According to HSE06, a Zn antisite on the Ga site neighboring the O vacancy in ZnGaInO$_{4}$ in P2/m, #10 (with its cations ordered, in its lowest form at each charge) (remark: not checked against measurements) has a relaxation volume of the defect with charge +1, electron chemical potential at the VBM of 4.5 Å^3, a relaxation volume in charge state +1 with the Fermi level at the conduction band minimum of 8.2 Å^3, a strain derivative of the defect formation energy, dE_f/dε, for biaxial tension in the (001) plane, q = +1, E$_{F}$ at the VBM of -80 meV/% and a rate of change of formation energy with axial tensile strain, stress applied along [100] only, charge +1, electron chemical potential at the valence band maximum of -46 meV/%.